First-principles data

DFT-r2SCAN run on amorphous indium gallium oxide with an atomic In:Ga ratio of 1:1, O atom (bonded to 3 In and 1 Ga; to 2 In and 1 Ga without the defect; 3.58 Å from the defect) at an O vacancy with one H 3.4 Å away (charge -1; as H on metal; the missing O was bonded to 3 In and 1 Ga; the metals nearest to the vacant site are In at 1.5 Å, In at 2.0 Å, Ga at 2.2 Å, In at 3.3 Å and Ga at 3.6 Å) (remark: such values missed their lab check; a learned potential made the glass; metals trap two of the electrons, and in HSE06 such forms are almost never as stable as charge +1) finished: quadrupole coupling C_Q of ¹⁷O = 2.52 MHz, field-gradient asymmetry η = 0.55
DFT-HSE06 run on ZrSiO4 (space group I41/amd), La on Zr's site next to a vacancy of O, charge +2, spin 1/2, about C1 symmetry, nucleus: Si with 4 O at 1.60 to 1.65 Å, 1.65 Å from the atom with the most spin (remark: the defect's images may have set the spin's place; the isotropic part lacks core polarization) finished: isotropic ²⁹Si hyperfine coupling a = 25.7 MHz, axial ²⁹Si hyperfine coupling b (A∥ = a + 2b) = -0.91 MHz
DFT-PBEsol run on polar orthorhombic (Pca21) ZrO2 with Y on 3.12% of the cation sites and Cl on 1.56% of the anion sites, stress-free, one quasi-random Zr31YO63Cl cell finished: mean static permittivity (at fixed strain) = 26.5, static permittivity along the long axis a (at fixed strain) = 22.8, static permittivity along b (at fixed strain) = 28.9, static permittivity along the polar axis c (at fixed strain) = 27.7
ωB97X-D3(BJ) run on the transition state of the gas-phase protolysis MoHCp(CO)3 + HCOOH → MoH(HCOO)(CO)3 + CpH, singlet path finished: H-C distance (forming bond) = 1.39 Å, H-C Mayer bond order (forming bond) = 0.46
PBEsol on r2SCAN geometries run on Mo3Si (space group Pm-3n), Ag in solid solution, Δμ_i ≤ 0 and vacancy E_f ≥ 0 as the only bounds on the rich limits, no limits from other compounds (remark: the same calculation in r2SCAN missed its lab check; this route is in doubt) finished: equilibrium activation energy of diffusion by Mo vacancies, from its most stable site (Mo-rich) = 5.98 eV, equilibrium activation energy of diffusion by Mo vacancies, from its most stable site (Si-rich) = 3.72 eV
r2SCAN on r2SCAN+rVV10 geometries run on OH-terminated anatase TiO2(001) (4.7 terminal OH nm⁻²), surface Ti atom (bonded to 5 O, and to N of the adsorbate; 1.5 Å below the adsorbate-free surface's top heavy atom) beside intact adsorbed NEt3, adsorbate coverage of 0.78 per nm² (remark: the real surface's full reconstruction is left out; at best metastable, as a reacted form is lower) finished: Bader charge of Ti (ground state) = 2.31 e, Bader charge of Ti (with the core hole, counting its charge) = 2.09 e
optB88-vdW//rev-vdW-DF2 run on reaction Ir(EtCp)(chd)* → Ir(EtCp)* + chd* on Ir(211) precovered with 1.6 (EtCp) per nm², 1.82 nm² cell, chd: 1,3-cyclohexadiene (remark: the same calculation in rev-vdW-DF2 missed its lab check on clean surfaces' barriers; an adsorbate's ring lies on the surface, and has nearly left its metal) finished: activation barrier from the adsorbed reactant = 0.72 eV
DFT-PBEsol run on vacancy-compensated Al-doped Pca2₁ HfO2, Al on 12.5% of cation sites and vacancies on 3.12% of O sites, in-plane cell vectors of the polar phase's (001) plane scaled by 0% biaxial strain, own orientation of lowest energy, one special quasi-random Hf28Al4O62 cell (remark: not checked against measurements) finished: shortest edge of the pseudocubic cell = 4.976 Å, middle edge of the pseudocubic cell = 5.025 Å, longest edge of the pseudocubic cell = 5.243 Å